When PbSn2CdTe4 [Pmmm] is calculated with SevenNet-0 (machine-learned potential), the cell volume per atom is 32 Å^3/atom. We ran r2SCAN on a tantalum-on-scandium substitution (Ta_Sc) (site 1 of 5) in Sc12TiAl3 [P4/mmm] (1 in 24) and found that its density of states within about 0.4 eV of the Fermi energy is 1.245 states/eV per atom.